Simulation summary

When hydridodimethylaluminium adsorbed on a full inhibitor layer of aniline (bound by aniline → C6H6N* + ½ H2; 5.4 per nm²) on bare Cu(111) surface (1.48 nm² slab cell, gas phase at 10 Pa) is calculated with transition-state theory on optB88-vdW//r²SCAN+rVV10 (remark: not checked against measurements; with estimated vibrations), the log10 θ_eq of the intact molecule at 250 °C, neglecting reactions is -7.9.
When MoO2Cl2 adsorbed on a full inhibitor layer of (dimethylamino)trimethylsilane (bound by SiMe3(NMe2) + F* → C2H6N* + SiC3H9F; 2.5 per nm²), less one molecule per cell, on amorphous HfO2 surface with 6.7 F atoms per nm² (1.19 nm² slab cell, gas phase at 10 Pa) is calculated with transition-state theory on HSE06-D3(BJ)//r²SCAN+rVV10 (remark: not checked against measurements; one patch of a glass that a learned potential made; the slab has a lower form; with estimated vibrations), the log10 θ_eq of the intact molecule at 400 °C, neglecting reactions is -3.4.
When MoCl5 adsorbed on a full inhibitor layer of aniline (bound by aniline → aniline*; 0.9 per nm²) on amorphous Al2O3 surface with 7.2 F atoms per nm² (1.11 nm² slab cell, gas phase at 10 Pa) is calculated with transition-state theory on rev-vdW-DF2//r²SCAN+rVV10 (remark: not checked against measurements; one patch of a glass that a learned potential made; the slab has a lower form; with estimated vibrations), the log10 θ_eq of the intact molecule at 400 °C, neglecting reactions is -9.2.
When dicarbonyl(cyclopentadienyl)cobalt adsorbed on a full inhibitor layer of bis(dimethylamino)dimethylsilane (bound by SiMe2(NMe2)2 + H* → SiC4H12N* + C2H7N; 2.1 per nm²), less one molecule per cell, on amorphous SiO2 with 4.1 OH per nm² (1.45 nm² cell, gas at 10 Pa) is calculated with transition-state theory on r²SCAN+rVV10 (remark: not checked against measurements; one patch of a glass that a learned potential made; the reference layer relaxed to a lower form; the slab has a lower form; with estimated vibrations), the log10 θ_eq of the intact molecule at 250 °C, neglecting reactions is -7.6.
When tetrakis(dimethylamido)hafnium adsorbed on a full inhibitor layer of 1-hexene (bound by BuCHCH2 → C6H11* + ½ H2; 3.4 per nm²) on bare W(110) surface (1.48 nm² slab cell, gas phase at 10 Pa) is calculated with transition-state theory on optB88-vdW//r²SCAN+rVV10 (remark: not checked against measurements; with estimated vibrations), the log10 θ_eq of the intact molecule at 250 °C, neglecting reactions is -5.1.
When bis(ethylcyclopentadienyl)ruthenium adsorbed on a full inhibitor layer of (dimethylamino)trimethylsilane (bound by SiMe3(NMe2) + H* → SiC3H9* + C2H7N; 2.7 per nm²), less one molecule per cell, on amorphous MoO3 with 4.1 OH per nm² (a model of molybdenum's native oxide) (1.46 nm² cell, gas at 10 Pa) is calculated with transition-state theory on optB88-vdW//r²SCAN+rVV10 (remark: not checked against measurements; one patch of a glass that a learned potential made; with estimated vibrations), the log10 θ_eq of the intact molecule at 250 °C, neglecting reactions is -0.7.
We ran transition-state theory on rev-vdW-DF2//r²SCAN+rVV10 on tricarbonyl(trimethylenemethane)ruthenium adsorbed on a full inhibitor layer of diethyl disulfide (bound by Et2S2 → 2 C2H5S*; 2.5 per nm²) on bare Ru(0001) surface (1.57 nm² slab cell, gas phase at 10 Pa) (remark: not checked against measurements; with estimated vibrations) and found that its log10 θ_eq of the intact molecule at 250 °C, neglecting reactions is -11.1.
When bis(acetylacetonato)dicarbonylruthenium adsorbed on a full inhibitor layer of butanethiol (bound by BuSH → C4H9S* + ½ H2; 5.6 per nm²) on clean TiN (100) facet (1.78 nm² slab cell, gas phase at 10 Pa) is calculated with transition-state theory on r²SCAN+rVV10 (remark: not checked against measurements; the reference layer relaxed to a lower form; with estimated vibrations), the log10 θ_eq of the intact molecule at 250 °C, neglecting reactions is -11.2.